Computed values

According to DFT-r2SCAN, Sc2Se3 (R-3m) has a bulk modulus B of 26 GPa. According to r2SCAN+rVV10, MoHg3O4 (P2/c) has a bulk modulus B of 46 GPa. According to r2SCAN+U, La3NdNi2Ti2O12 (P-1) has a bulk modulus B of 166 GPa. At the r2SCAN+rVV10 level, CsY7Bi2Te6 (R-3m) shows a bulk modulus B of 53 GPa.